formula & symmetry & theory & result \\
\hline
orthorhombic NbTiF8 & Cmmm & HSE06 & maximum local moment m_max 0.41 μB; saturation magnetic polarisation Js 0.00 T; ferromagnetic stabilization energy relative to the lowest competing magnetic order -10 meV per magnetic atom \\
rhombohedral MnPbO3 & R-3m & r²SCAN+U & magnetic moment per atom 0.6 μB/atom \\
monoclinic RuLaBa2O6 & C2/m & r2SCAN & ΔEf -2.7 eV/atom \\
TlCuS & P213 & r²SCAN+rVV10 & B0 59 GPa \\
Li2BaCdAs2 & P2/m & HSE06 & calculated energy gap 1.0 eV \\
tetragonal Fe4B6O13 & I-42m & r²SCAN+U & shear modulus G 76.2 GPa; E 202 GPa \\
K2Cr3Mo3Se6 & P-6 & r2SCAN & theoretical density 5.30 g/cm3; energy relative to the most stable decomposition products 120 meV per atom; energy of cohesion 3.89 eV/atom \\
dittmarite-type KNiPO4·H2O & - & r2SCAN & theoretical density 3.27 g/cm3; energy relative to the most stable decomposition products -14 meV per atom; energy of cohesion 4.60 eV/atom \\
cubic Li3Sb & - & the RPA on formation and cohesion (on PBEsol's orbitals) & E_coh (RPA) 2.50 eV/atom; formation energy from exact exchange plus RPA correlation (EXX+RPA) -0.73 eV/atom \\
PtSbS & P213 & r2SCAN & ΔEf -0.5 eV/atom \\
LiMgRhCl6 & P2/c & r2SCAN & atomic volume 22 Å^3/atom \\
tetragonal IrCa3 & P4_2/mnm & r2SCAN & atomic volume 30 Å^3/atom \\
orthorhombic RuCo2O4 & Imma & r2SCAN & atomic volume 10 Å^3/atom \\
rhombohedral TiMgSb2O6 & R3 & r²SCAN+rVV10 & ΔEf -2.3 eV/atom \\
triclinic Ti7Mn4O16 & P-1 & r²SCAN+U+rVV10 & theoretical density 4.27 g/cm3; energy relative to the most stable decomposition products 28 meV per atom \\
orthorhombic CdNa2Cl4 & Imma & r2SCAN & shear modulus G 6 GPa; E 17 GPa \\